Simulation summary

| crystal | symmetry | theory | largest ω_LO among the polar modes [1/cm] |
|---|---|---|---|
| Ba₂MgAs₂ | #72 | r²SCAN and r²SCAN+rVV10 | 291 |
| La3AgSiSe7 | P63 | r2SCAN meta-GGA | 447 |
| BaZnSn₂F₈ | #2 | r²SCAN and r²SCAN+rVV10 | 477 |
| LiLa₄NiO₈ | #65 | r²SCAN+U and HSE06 | 725 |